crystal; space group; system; functional; remark; result
CH₂N₄; P1; at a pressure of 6 GPa; HSE06+D3(BJ); -; calculated E_gap 6.27 eV
SnAg₂MgSSe₃; Cm; -; MS2; doubtful: it includes the strain energy of another functional's geometry; heat of formation -0.49 eV/atom
Ni₂CuPt₃Nb₆; C2/m; -; r2SCAN; -; "unit-cell edge length a 9.763 Å; b-axis lattice constant 5.503 Å; cell length c 6.828 Å; mass per unit volume 11.99 g/cm^3; mean distance to the closest neighbouring atom 2.742 Å; β angle of the conventional unit cell 91.78 degrees"
VNbMgO₂F₈; Cm; uniaxial strain ε = +3.6% along [100]; r2SCAN+D3(BJ); -; lowest optical-branch frequency at the BZ center (negative for an imaginary mode) 45.41 cm^-1